Compound	System	Theory	Remark	Lower limit of log_10[R_uptake(Co(0001))/R_uptake(SiO₂)] at 250 °C	Lower limit of log_10[R_uptake(Co(0001))/R_uptake(SiO₂)] at 350 °C	Upper limit of log10 of the uptake rate on Co(0001) over that on SiO₂ at 250 °C	Upper limit of log10 of the uptake rate on Co(0001) over that on SiO₂ at 350 °C
bare Co(0001) versus amorphous SiO2 with 4.1 OH per nm²	initial uptake of tricarbonyl(trimethylenemethane)ruthenium with no inhibitor, precursor at 10 Pa	transition-state theory on rev-vdW-DF2//r2SCAN+rVV10 (no better than guessing on published processes)	this method missed its lab check on sticking probabilities; first steps on ideal surfaces, not a film's selectivity; one patch of a glass that a learned potential made; the limits are for a further step that takes 1 s or no time; the reference surface relaxed to a lower form; the slab has a lower form; this approach missed its lab check on selectivity; uptake on Co(0001) may be too high	7.9	7.5	10.3	11.6